DFT results

At the r2SCAN meta-GGA level, tetragonal Na₂CaP₄O₁₂ [P4/nbm, tetragonal] shows a valence-band separation E_v1 − E_v2 of 0.11 eV.

According to r2SCAN meta-GGA, ZnSnO2 [C2/m] has a valence-band separation E_v1 − E_v2 of 0.11 eV.

At the r2SCAN meta-GGA level, PtAlTaO6 [P42nm] shows a valence-band separation E_v1 − E_v2 of 0.00 eV.

According to r2SCAN+rVV10, tetragonal LaBiOTe₂ [P4/nmm, tetragonal] has a valence-band separation E_v1 − E_v2 of 0.00 eV.

At the r2SCAN meta-GGA level, tetragonal Na₂HAt [P4/nmm, tetragonal] shows a valence-band separation E_v1 − E_v2 of 0.01 eV.

According to r2SCAN+rVV10, triclinic BaCu₂P₂Se₆ [P1̄, triclinic] has a valence-band separation E_v1 − E_v2 of 0.19 eV.

At the r2SCAN+rVV10 level, monoclinic Rb₃PrNd₂Te₆ [C2/m, monoclinic] shows a valence-band separation E_v1 − E_v2 of 0.00 eV.

At the r2SCAN meta-GGA level, α-Bi(SeO₃)Cl shows a valence-band separation E_v1 − E_v2 of 0.00 eV.

At the r2SCAN meta-GGA level, γ-erbium disilicate shows a valence-band separation E_v1 − E_v2 of 0.00 eV.

At the r2SCAN+rVV10 level, Rb2TiSeS2 [Cmcm] shows a valence-band separation E_v1 − E_v2 of 0.09 eV.

According to r2SCAN meta-GGA, rhombohedral Na₃Y₃ZrS₈ [R3̄m, rhombohedral] has a valence-band separation E_v1 − E_v2 of 0.00 eV.

At the r2SCAN meta-GGA level, cubic LaY₃O₆ [Ia3̄, cubic] shows a valence-band separation E_v1 − E_v2 of 0.00 eV.

At the r2SCAN+rVV10 level, orthorhombic Sr₂OTe [Cmcm, orthorhombic] shows a valence-band separation E_v1 − E_v2 of 0.43 eV.

At the r2SCAN+rVV10 level, monoclinic Tl₂AcBiS₄ [P2/m, monoclinic] shows a valence-band separation E_v1 − E_v2 of 0.98 eV.

According to r2SCAN meta-GGA, cubic TaFeRuAl [F4̄3m, cubic] has a valence-band separation E_v1 − E_v2 of 0.00 eV.

According to r2SCAN+rVV10, monoclinic C₉H₄S₄ [C2/c, monoclinic] has a valence-band separation E_v1 − E_v2 of 0.00 eV.

According to r2SCAN+rVV10, C18H12Cl2N2O4 [P-1] has a valence-band separation E_v1 − E_v2 of 0.77 eV.

According to r2SCAN meta-GGA, Ba2Cu2O3 [C2/m] has a valence-band separation E_v1 − E_v2 of 0.00 eV.

According to r2SCAN meta-GGA, orthorhombic Ga₅As₂PS₃ [Pmm2, orthorhombic] has a valence-band separation E_v1 − E_v2 of 0.02 eV.

According to r2SCAN meta-GGA, rhombohedral YZnPO [R3̄m, rhombohedral] has a valence-band separation E_v1 − E_v2 of 0.00 eV.

According to r2SCAN meta-GGA, tetragonal K₃TaO₄ [I4̄2m, tetragonal] has a valence-band separation E_v1 − E_v2 of 0.00 eV.

At the r2SCAN meta-GGA level, orthorhombic Pr₂TiO₅ [Pnma, orthorhombic] shows a valence-band separation E_v1 − E_v2 of 0.00 eV.

At the r2SCAN meta-GGA level, cubic cesium monosilicide [P4̄3n, cubic] shows a valence-band separation E_v1 − E_v2 of 0.00 eV.

At the r2SCAN meta-GGA level, hexagonal RbAuF₂ [P6₃/mmc, hexagonal] shows a valence-band separation E_v1 − E_v2 of 0.00 eV.

At the r2SCAN+rVV10 level, C2H10N2O6P2Zn2 [P21/c] shows a valence-band separation E_v1 − E_v2 of 0.00 eV.

At the r2SCAN+rVV10 level, SrLaCuTe3 [Pnma] shows a valence-band separation E_v1 − E_v2 of 0.00 eV.

According to r2SCAN+rVV10, tetragonal K₂SeI₆ [I4/m, tetragonal] has a valence-band separation E_v1 − E_v2 of 0.00 eV.

According to r2SCAN+rVV10, cubic K₈TiP₄ [Fd3̄m, cubic] has a valence-band separation E_v1 − E_v2 of 0.00 eV.

According to r2SCAN meta-GGA, monoclinic Rb₂LaPrO₄ [P2/m, monoclinic] has a valence-band separation E_v1 − E_v2 of 0.05 eV.

At the r2SCAN+rVV10 level, monoclinic CsTlSiTe₂S [C2/m, monoclinic] shows a valence-band separation E_v1 − E_v2 of 0.00 eV.

According to r2SCAN+rVV10, orthorhombic SrY₂Se₄ [Cmcm, orthorhombic] has a valence-band separation E_v1 − E_v2 of 0.03 eV.

At the r2SCAN+rVV10 level, orthorhombic RbTl₂CdCl₅ [Immm, orthorhombic] shows a valence-band separation E_v1 − E_v2 of 0.61 eV.